indium gallium oxide (amorphous, 1 In per 1 Ga), O atom (bonded to 3 Ga; 3.10 Å from the defect) at an O vacancy (charge 0; the missing O was bonded to 3 Ga; nearest metals Ga at 1.5 Å, Ga at 1.6 Å, Ga at 2.4 Å, In at 3.4 Å and Ga at 3.4 Å) by HSE06 on r²SCAN geometries (remark: such values missed their lab check; a learned potential made the glass) -> quadrupole coupling C_Q of ¹⁷O 6.28 MHz